## monoclinic hafnium oxide [P21/c], In_Hf–V_O complex, 3-fold Hf-coordinated O site, mean distance 2.08 Å, total magnetic moment 0 μB for q = +1 and 1 μB for q = 0
DD-r2SCAN results
remark: one charge is never the lowest (negative U); the host also self-traps holes; such values missed their lab check
vertical emission energy for radiative capture of a hole by the defect in charge state 0: 2.77 eV
Franck-Condon photoionization energy for hole release from charge +1: 5.65 eV

## substitutional germanium (Ge_Ga) near the interface in an amorphous Al2O3-on-InGa3Zn2O8 stack, both layers amorphous, at a depth of 2.1 Å in amorphous InGa3Zn2O8 from interface 1
HSE06 results
remark: one site in one model; shallow levels aren't counted
q for E_VBM ≤ E_F ≤ E_CBM in a-InGa3Zn2O8: 1 e

## corundum (alumina), C_O–V_O complex, most favourable atomic arrangement for each defect charge
HSE06 results
remark: not checked against measurements
relaxation volume of the defect with charge +1, electron chemical potential at the VBM: 7.8 Å^3
relaxation volume ΔV_rel of the +1 charge state, Fermi energy at the conduction band edge: 16.0 Å^3

## 7 H atoms per nm² between two MnP-type NiSi(010) crystals, lower layer first, close-packed rows parallel
r²SCAN results
remark: an idealized interface; a lower structure may exist
mean net Bader charge on interlayer H: -0.30 e
shortest H-Si contact: 1.69 angstrom
shortest H-Ni contact: 1.55 angstrom

## the gas-phase dissociative ionization e⁻ + ZnMe(OtBu) → Zn(OtBu) + CH3⁺ + 2 e⁻
B2GP-PLYP-D3(BJ)//ωB97X-D3(BJ) results
remark: not checked against measurements
thermochemical threshold at 0 K: 12.93 eV

## gas-phase reaction CO2 → CO + O
ωB97M-V//PBE0-D3(BJ) results
remark: not checked against measurements
ΔH_rxn at 298 K: 531.0 kJ/mol

## Cu(111) (clean surface), inhibitor layer of bis(dimethylamino)dimethylsilane (bound by SiMe2(NMe2)2 → SiC6H17N2* + ½ H2), cell footprint 1.48 nm²
r2SCAN+rVV10 results
remark: this method missed its lab check on layers' densities and losses; this layer may not form
stepwise reaction energy per added molecule for a coverage increase from 0 to 0.7 molecules/nm²: -0.42 eV
stepwise reaction energy per added molecule for a coverage increase from 0.7 to 1.3 molecules/nm²: -0.01 eV

## Si(111) surface with H termination, reaction GaCl3(g) + H* → GaCl2* + HCl(g) (exchange with a surface group; the two bonds swap partners) at a surface Si atom, cell cross-section 1.15 nm² parallel to the surface
r2SCAN+rVV10 results
ZPE shift of the forward reaction barrier, from the adsorbed state: -0.09 eV
zero-point energy correction to the transition-state energy relative to the separated reactants: -0.09 eV
ZPE correction to the adsorption energy of the unreacted adsorbed state: 0.00 eV
zero-point energy correction to the reaction energy from the separated reactants to the separated products: -0.04 eV

## Ir(111) with one fcc-bound O atom per four top-layer Ir atoms (2×2 periodicity), Al atom (in C4H10AlO; bonded to O and C, and to O and Ir of the surface) of reacted AlMe2(OiPr) (split into C4H10AlO (on Ir and O) and CH3 (on O)), adsorption density 0.98 nm⁻²
r2SCAN on r2SCAN+rVV10 geometries results
remark: other products may be lower
net Bader charge of the aluminum atom in the ground state: 2.32 e
Bader charge on Al in the core-hole state, including the charge of the hole: 2.19 e
Bader electron gain ΔN of the adsorbate in response to core ionization (overestimates the transferred charge): 0.96

## Si in place of one Pd atom 2.3 Å below the Pd(111) surface
rev-vdW-DF2 results
Si height above the topmost atoms of the clean surface: -2.14 angstrom
shift of Si from its lattice site: 0.12 angstrom
Si–Pd NN distance: 2.59 angstrom
q_Bader(Si): 0.76 e
largest atomic displacement in the host lattice: 0.09 angstrom

## bare cubic TaN(100), distorted, S atom (in SH; bonded to H, and to 2 Ta of the surface) of reacted H2S (split into SH (on Ta) and H (on Ta)), coverage 0.65 per nm²
RPBE ΔSCF on r2SCAN+rVV10 geometries results
remark: not checked against measurements; the thin slab distorts; the surface is metastable, as it has a lower form; the slab is probably too thin, so it may be 0.4 eV off; other products may be lower
ΔBE(S 2p3/2) vs. S bonded to 2 H in gas-phase H2S, after adding the work function Φ of the adsorbate-free surface: -4.38 eV

## clean anatase TiO2(101) surface, etch step COF2(g) → COF (on 1 O and 1 Ti) + F (on 1 Ti) (COF2 breaking its C-F bond), computational cell spanning 1.16 nm² in the surface plane
rev-vdW-DF2//r2SCAN+rVV10 results
remark: not checked against measurements; the path starts from an adduct; the saddle covers only a later part of the step; the saddle covers only part of the step
reverse barrier: 1.30 eV

## aqueous-phase complexation reaction Zr(C2H3O2)(OH)3(H2O)2 + C2H4O2 ⇌ Zr(C2H3O2)2(OH)2(H2O) + 2 H2O, ligand, in any protonation state: acetate
DLPNO-CCSD(T)/CBS//B3LYP-D4 plus ωB97M-V/SMD solvation with no outer waters results
remark: not checked against measurements, and ωB97M-V/SMD's mean absolute error on binding constants is 8.1 log units
log K at 25 °C: 5.5

## gas-phase reaction Si(NMe2)3(OEt) → Si(NMe2)3 + OEt
a collision-limit estimate on ωB97M-V//PBE0-D3(BJ) results
remark: not checked against measurements
common logarithm of an upper bound on the high-pressure-limit rate constant in s⁻¹ at 200 °C: -35.2
common logarithm of an upper bound on the high-pressure-limit rate constant in s⁻¹ at 300 °C: -25.4
common logarithm of an upper bound on the high-pressure-limit rate constant in s⁻¹ at 400 °C: -18.5

## C at the coincidence interface of Rh(111) with Ti-terminated TiN(111), most stable interstitial site, one solute atom per 1.00 nm², matched at 16:13 surface cells, rotated by 13.9°, TiN strained by -0.4% and -0.4%
r²SCAN results
remark: not checked against measurements; an idealized interface, with no sites tried inside the TiN
E_seg relative to an interstitial site in bulk Rh (negative if bound): -0.79 eV

## gaseous Ga(NHMe), name: (methylamido)gallium
ωB97X-D3(BJ) results
zero point energy (ZPE): 1.442 eV
harmonic wavenumber of the lowest-frequency vibration: 162 cm^-1
highest vibrational frequency in the harmonic approximation: 3592 cm^-1

## gaseous Ni(dmap)2, dmap: 1-dimethylamino-2-propoxide
r2SCAN-D4//PBE0-D3(BJ) results
remark: a ground state's spin is unsure
energy of the triplet relative to the singlet: 21.7 kJ/mol

## interstitial oxygen at an asymmetric 22° grain boundary in hexagonal close-packed ruthenium, boundary planes (10 -9 -1 7)/(5 -11 6 7), MLFF-screened site, rank 3 out of 136 counting from the most stable, areal solute concentration 0.84 atoms/nm²
r²SCAN results
remark: the solute changed the boundary's structure
shortest O-Ru contact: 2.03 angstrom
Bader charge q_B of the O impurity: -0.98 e
Voronoi volume of the oxygen solute atom: 10.6 Å^3

## Cl atom transfer from adsorbed Nb(CH3)2Cl to the Si-terminated NbSi2(10-12) surface, leaving Nb(CH3)2*
r2SCAN+rVV10//rev-vdW-DF2 results
remark: the same calculation in rev-vdW-DF2 missed its lab check; the surface itself rearranges
E_a from the adsorbed reactant: 0.87 eV

## gaseous CrF5, name: chromium pentafluoride
ωB97X-D3(BJ) results
Hirshfeld charge on Cr: 0.92 e
algebraically smallest Hirshfeld charge of an individual fluorine atom: -0.23 e
maximum F partial atomic charge (Hirshfeld): -0.14 e
unpaired spin population on chromium from Hirshfeld analysis: 0.93
least positive Hirshfeld spin population of any fluorine atom: -0.03
maximum Hirshfeld spin population ρ_s(F): 0.04

## amorphous HfSiO4, reaction Hf-O + H2O → Hf-OH + H-O of one molecule with one Hf-O bond, at one 2.07 Å bond picked as typical, with the attacked Hf bonded to 6 O, and the leaving O to 3 Hf at angles of 98° and 138° to the bond
PBE0-D3(BJ) on r2SCAN+rVV10 geometries results
remark: the same calculation in r2SCAN+rVV10 missed its lab check on reaction energies; a learned potential made the glass; other bonds change too; the search is unsure in glasses with a metal; the attacked bond doesn't fully break
reaction energy relative to the gas-phase molecule and the pristine glass (negative = exothermic): -0.16 eV

## gas-phase reaction CH3Cl → CH2Cl + H
a collision-limit estimate on r2SCAN-D4//PBE0-D3(BJ) results
remark: not checked against measurements
common logarithm of an upper bound on the high-pressure-limit rate constant in s⁻¹ at 200 °C: -26.0
common logarithm of an upper bound on the high-pressure-limit rate constant in s⁻¹ at 300 °C: -18.4
common logarithm of an upper bound on the high-pressure-limit rate constant in s⁻¹ at 400 °C: -13.0

## single layer of Ga2Se3 adopting an α-In2Se3-type lattice, biaxial strain ε = -4%, relaxation started from a polar configuration, tetrahedrally coordinated metal below and octahedrally coordinated metal above
PBEsol results
remark: not checked against measurements
lattice constant: 3.620 angstrom
vertical distance between the topmost and bottommost atoms: 6.45 angstrom
height of the middle anion above the metals' mean: 0.358 Å
out-of-plane 2D polarization (positive upward): -11.02 pC/m
ΔV (vacuum above minus vacuum below): -1.245 V
mean in-plane 2D stress (positive if tensile): -6.08 N/m

## gas-phase dissociation GeCl3(NHtBu)⁺ → GeCl2(NHtBu)⁺ + Cl
ωB97M-V//ωB97X-D3(BJ) results
remark: not checked against measurements; the ion is at best metastable
D(0 K): 2.37 eV